Simulation summary

| Compound | Space group | Method | Result |
|---|---|---|---|
| ScZrFe₁₀ | Pmmm, orthorhombic | r2SCAN | partial DOS of Sc 3d states at EF per eV and Sc atom 0.33; partial DOS of Zr 4d states at EF per eV and Zr atom 0.37; partial DOS of Fe 3d states at EF per eV and Fe atom 0.41 |
| La6AuSe5 | C2/m | r2SCAN+rVV10 | partial DOS of La 5d states at EF per eV and La atom 0.73; partial DOS of La 4f states at EF per eV and La atom 0.12; partial DOS of Au 5d states at EF per eV and Au atom 0.046; partial DOS of Se 4p states at EF per eV and Se atom 0.071 |
| Ca₃Pd₅In₆ | Pmmn, orthorhombic | r2SCAN | partial DOS of Ca 3d states at EF per eV and Ca atom 0.40; partial DOS of Pd 4d states at EF per eV and Pd atom 0.23; partial DOS of In 5s states at EF per eV and In atom 0.064; partial DOS of In 5p states at EF per eV and In atom 0.59 |
| Zr₆MoPd | I4/mmm, tetragonal | r2SCAN | partial DOS of Zr 4d states at EF per eV and Zr atom 1.00; partial DOS of Mo 4d states at EF per eV and Mo atom 0.99; partial DOS of Pd 4d states at EF per eV and Pd atom 0.60 |
| TaHS | P3̄m1, trigonal | r2SCAN+rVV10 | partial DOS of Ta 5d states at EF per eV and Ta atom 0.34; partial DOS of H 1s states at EF per eV and H atom 0.00; partial DOS of S 3p states at EF per eV and S atom 0.025 |
| HfTiPt₆ | P4/mmm, tetragonal | r2SCAN | partial DOS of Hf 5d states at EF per eV and Hf atom 0.074; partial DOS of Ti 3d states at EF per eV and Ti atom 0.64; partial DOS of Pt 5d states at EF per eV and Pt atom 0.041 |
| CaMg₂Rh | Cmcm, orthorhombic | r2SCAN | partial DOS of Ca 3d states at EF per eV and Ca atom 0.36; partial DOS of Rh 4d states at EF per eV and Rh atom 0.34 |
| AuSnS₂ | R3̄m, rhombohedral | r2SCAN+rVV10 | partial DOS of Au 5d states at EF per eV and Au atom 0.094; partial DOS of Sn 5s states at EF per eV and Sn atom 0.52; partial DOS of Sn 5p states at EF per eV and Sn atom 0.020; partial DOS of S 3p states at EF per eV and S atom 0.45 |
| Nd₃Au₆Sn₅ | Pmmn, orthorhombic | r2SCAN | partial DOS of Nd 5d states at EF per eV and Nd atom 0.62; partial DOS of Au 5d states at EF per eV and Au atom 0.082; partial DOS of Sn 5s states at EF per eV and Sn atom 0.054; partial DOS of Sn 5p states at EF per eV and Sn atom 0.30 |
| Lu₂Co₁₇ | P6₃/mmc, hexagonal | r2SCAN | partial DOS of Lu 5d states at EF per eV and Lu atom 0.46; partial DOS of Lu 4f states at EF per eV and Lu atom 0.005; partial DOS of Co 3d states at EF per eV and Co atom 0.80 |
| Sc₄RuGa₃ | Pmm2, orthorhombic | r2SCAN | partial DOS of Sc 3d states at EF per eV and Sc atom 0.80; partial DOS of Ru 4d states at EF per eV and Ru atom 0.48; partial DOS of Ga 4s states at EF per eV and Ga atom 0.022; partial DOS of Ga 4p states at EF per eV and Ga atom 0.34 |
| Pt₅Ge | C2/m, monoclinic | r2SCAN | partial DOS of Pt 5d states at EF per eV and Pt atom 0.70; partial DOS of Ge 4s states at EF per eV and Ge atom 0.13; partial DOS of Ge 4p states at EF per eV and Ge atom 0.15 |
| BiRh3Te5 | P2/m | r2SCAN | partial DOS of Bi 6s states at EF per eV and Bi atom 0.097; partial DOS of Bi 6p states at EF per eV and Bi atom 0.19; partial DOS of Rh 4d states at EF per eV and Rh atom 0.73; partial DOS of Te 5s states at EF per eV and Te atom 0.078; partial DOS of Te 5p states at EF per eV and Te atom 0.39 |
| MgInBi | Pnma | r2SCAN+rVV10 | partial DOS of In 5s states at EF per eV and In atom 0.060; partial DOS of In 5p states at EF per eV and In atom 0.25; partial DOS of Bi 6s states at EF per eV and Bi atom 0.054; partial DOS of Bi 6p states at EF per eV and Bi atom 0.11 |
| Cu₂HgGeTe₂Se₂ | Fmm2, orthorhombic | r2SCAN+rVV10 | partial DOS of Cu 3d states at EF per eV and Cu atom 0.038; partial DOS of Hg 5d states at EF per eV and Hg atom 0.003; partial DOS of Ge 4s states at EF per eV and Ge atom 0.005; partial DOS of Ge 4p states at EF per eV and Ge atom 0.004; partial DOS of Te 5s states at EF per eV and Te atom 0.00; partial DOS of Te 5p states at EF per eV and Te atom 0.051 |
| Sc₆Ni₂Ru | Immm, orthorhombic | r2SCAN | partial DOS of Sc 3d states at EF per eV and Sc atom 0.81; partial DOS of Ni 3d states at EF per eV and Ni atom 0.29; partial DOS of Ru 4d states at EF per eV and Ru atom 0.20 |
| K₂RhBr₂Cl₄ | I4/mmm, tetragonal | r2SCAN+rVV10 | partial DOS of Rh 4d states at EF per eV and Rh atom 2.03; partial DOS of Br 4p states at EF per eV and Br atom 0.72; partial DOS of Cl 3p states at EF per eV and Cl atom 0.31 |
| Ba₈Pt₃Cu | R3̄m, rhombohedral | r2SCAN+rVV10 | partial DOS of Ba 5d states at EF per eV and Ba atom 0.69; partial DOS of Pt 5d states at EF per eV and Pt atom 0.043; partial DOS of Cu 3d states at EF per eV and Cu atom 0.018 |
| SrPt2SnSi | P4/nmm | r2SCAN | partial DOS of Sr 4d states at EF per eV and Sr atom 0.41; partial DOS of Pt 5d states at EF per eV and Pt atom 0.29; partial DOS of Sn 5s states at EF per eV and Sn atom 0.061; partial DOS of Sn 5p states at EF per eV and Sn atom 0.35; partial DOS of Si 3p states at EF per eV and Si atom 0.48 |
| Cr₂Zn₂Al₇ | C2/m, monoclinic | r2SCAN | partial DOS of Cr 3d states at EF per eV and Cr atom 0.96; partial DOS of Zn 3d states at EF per eV and Zn atom 0.016; partial DOS of Al 3p states at EF per eV and Al atom 0.20 |
| BaZn₂GaSi | I4mm, tetragonal | r2SCAN | partial DOS of Ba 5d states at EF per eV and Ba atom 0.39; partial DOS of Zn 3d states at EF per eV and Zn atom 0.013; partial DOS of Ga 4s states at EF per eV and Ga atom 0.024; partial DOS of Ga 4p states at EF per eV and Ga atom 0.53; partial DOS of Si 3p states at EF per eV and Si atom 0.33 |
| GaAl₂B₂₈ | P1, triclinic | r2SCAN | partial DOS of Ga 4s states at EF per eV and Ga atom 0.31; partial DOS of Ga 4p states at EF per eV and Ga atom 0.046; partial DOS of Al 3p states at EF per eV and Al atom 0.012; partial DOS of B 2p states at EF per eV and B atom 0.016 |
| Zr3Ru2Pt | P4/mmm | r2SCAN | partial DOS of Zr 4d states at EF per eV and Zr atom 0.64; partial DOS of Ru 4d states at EF per eV and Ru atom 0.39; partial DOS of Pt 5d states at EF per eV and Pt atom 0.48 |
| SrZn₃ | Pmmn, orthorhombic | r2SCAN | partial DOS of Sr 4d states at EF per eV and Sr atom 0.74; partial DOS of Zn 3d states at EF per eV and Zn atom 0.007 |
| Y6Ge2Te3S | C2/m | r2SCAN+rVV10 | partial DOS of Y 4d states at EF per eV and Y atom 0.53; partial DOS of Ge 4s states at EF per eV and Ge atom 0.003; partial DOS of Ge 4p states at EF per eV and Ge atom 0.10; partial DOS of Te 5s states at EF per eV and Te atom 0.003; partial DOS of Te 5p states at EF per eV and Te atom 0.075; partial DOS of S 3p states at EF per eV and S atom 0.039 |
| Sr₆Ga₃O | Cmc2₁, orthorhombic | r2SCAN | partial DOS of Sr 4d states at EF per eV and Sr atom 0.26; partial DOS of Ga 4s states at EF per eV and Ga atom 0.016; partial DOS of Ga 4p states at EF per eV and Ga atom 0.49; partial DOS of O 2p states at EF per eV and O atom 0.020 |
| Ag₈In₄Ga | Pmm2, orthorhombic | r2SCAN | partial DOS of Ag 4d states at EF per eV and Ag atom 0.050; partial DOS of In 5s states at EF per eV and In atom 0.13; partial DOS of In 5p states at EF per eV and In atom 0.42; partial DOS of Ga 4s states at EF per eV and Ga atom 0.085; partial DOS of Ga 4p states at EF per eV and Ga atom 0.52 |
| Fe₂Ni₆Cu | C2/m, monoclinic | r2SCAN | partial DOS of Fe 3d states at EF per eV and Fe atom 0.49; partial DOS of Ni 3d states at EF per eV and Ni atom 0.68; partial DOS of Cu 3d states at EF per eV and Cu atom 0.16 |
| Sr₂Pd₉Al₁₆ | Immm, orthorhombic | r2SCAN | partial DOS of Sr 4d states at EF per eV and Sr atom 0.50; partial DOS of Pd 4d states at EF per eV and Pd atom 0.15; partial DOS of Al 3p states at EF per eV and Al atom 0.27 |
| Ca8RhIn2 | C2/m | r2SCAN | partial DOS of Ca 3d states at EF per eV and Ca atom 0.64; partial DOS of Rh 4d states at EF per eV and Rh atom 0.18; partial DOS of In 5s states at EF per eV and In atom 0.020; partial DOS of In 5p states at EF per eV and In atom 0.81 |
| CuAl | P-6m2 | r2SCAN | partial DOS of Cu 3d states at EF per eV and Cu atom 0.071; partial DOS of Al 3p states at EF per eV and Al atom 0.18 |
| Ti₄CuGa₅ | P4/m, tetragonal | r2SCAN | partial DOS of Ti 3d states at EF per eV and Ti atom 1.10; partial DOS of Cu 3d states at EF per eV and Cu atom 0.16; partial DOS of Ga 4s states at EF per eV and Ga atom 0.020; partial DOS of Ga 4p states at EF per eV and Ga atom 0.18 |